[harmonic transition-state theory on RPBE//rev-vdW-DF2] the reaction HCOOH* → HCO* + OH* on Ir(211) precovered with 1.6 (Cp) per nm², 1.82 nm² cell (remark: any barrier to entering the layer is left out): log10 of the unblocked reaction probability per gas-surface encounter at 300 °C (no blocking by the layer) = -7.6